Formula & Space group & System & Theory & Result \\
\hline
Rh₃Se₈ & R-3 & Ni_{Rh} center, sublattice concentration 1/9 & r2SCAN+rVV10 & density of states N(E) averaged over approximately E_F ± 0.4 eV 0.266 states/eV per atom; DOS spin polarization near E_F -8.40 %; net spin magnetic moment per cell 1.675 Bohr magnetons; largest atomic spin magnetic moment 1.100 Bohr magnetons \\
MgZrAl & P-62m & (10-10) surface, 6.8 Å film & mTASK & vacuum work function 3.50 eV \\
AlInBP₃ & Imm2 & (010) surface, slab thickness = 9.2 Å & DFT-PBEsol & vacuum work function 4.86 eV \\
CrBr2 & P42/mnm & - & DFT-HSE06 & largest atomic spin magnetic moment 3.730 Bohr magnetons \\